DFT results

r2SCAN run on rock-salt tantalum monocarbide (110) surface (Fm-3m), slab: large finished: F adsorption energy (r2SCAN) = -2.19 eV
r2SCAN run on Co₈Al (301) surface (I4/mmm) finished: F adsorption energy (r2SCAN) = -1.11 eV
r2SCAN run on Sc₁₅Zr₂₁B₄C₃₆ (110) surface (P4mm) finished: F adsorption energy (r2SCAN) = -2.20 eV
r2SCAN run on HfTiAu2 (P4mm), (001) surface, slab: large finished: F adsorption energy (r2SCAN) = -1.20 eV
r2SCAN run on Mo₃NiPt₂ (001) surface (Pmmn) finished: F adsorption energy (r2SCAN) = -0.59 eV
r2SCAN run on ZrBi₂ (112) surface (I4/mcm), slab: large finished: F adsorption energy (r2SCAN) = -1.96 eV
r2SCAN run on Fe₆CoAu₂ (110) surface (Immm) finished: F adsorption energy (r2SCAN) = -1.08 eV
r2SCAN run on FeB (iron monoboride) (Cmcm), (010)-oriented surface, slab: large finished: F adsorption energy (r2SCAN) = -0.45 eV
r2SCAN run on ZrTl (Cmcm), (010) surface, slab: large finished: F adsorption energy (r2SCAN) = -1.43 eV
r2SCAN run on Hf₇Ir₂N₆ (0001) surface (R-3m), slab: large finished: F adsorption energy (r2SCAN) = -0.25 eV
r2SCAN run on Zr6Ta5C10O2 (P-3m1), (0001) surface, slab: large finished: F adsorption energy (r2SCAN) = -0.19 eV
r2SCAN run on Ta4C5 (I4/m), (130) surface, slab: large finished: F adsorption energy (r2SCAN) = -1.04 eV
r2SCAN run on Zr₁₂Ta₅C₁₆O₂ (0001) surface (P-3m1), slab: large finished: F adsorption energy (r2SCAN) = 0.82 eV
r2SCAN run on TiAg₂Al₅ (001) surface (P4/nmm) finished: F adsorption energy (r2SCAN) = -2.01 eV
r2SCAN run on Pd₂Cu (0001) surface (P-3m1), slab: large finished: F adsorption energy (r2SCAN) = 0.63 eV
r2SCAN run on NiPt₂ (0001) surface (R-3m), slab: large finished: F adsorption energy (r2SCAN) = 0.81 eV
r2SCAN run on eta-carbide W₆Fe₆C (100) surface finished: F adsorption energy (r2SCAN) = -1.79 eV
r2SCAN run on ZrTe2 (P-3m1), (02-21) surface, slab: large finished: F adsorption energy (r2SCAN) = -1.70 eV
r2SCAN run on CuTiRuO₆ (010) surface (Pna2₁) finished: F adsorption energy (r2SCAN) = 0.62 eV
r2SCAN run on Fe8AuAl (Pmma), (001) surface, slab: large finished: F adsorption energy (r2SCAN) = 0.56 eV
r2SCAN run on Y₃Cu₂Al₉ (123) surface (Immm) finished: F adsorption energy (r2SCAN) = -2.45 eV
r2SCAN run on Ti₂Au₂N (0001) surface (P-3m1), slab: large finished: F adsorption energy (r2SCAN) = -0.09 eV
r2SCAN run on FeGa (0001) surface (P6/mmm) finished: F adsorption energy (r2SCAN) = -1.15 eV
r2SCAN run on RhZr₄Te₈ (0001) surface (P-3m1), slab: large finished: F adsorption energy (r2SCAN) = -0.38 eV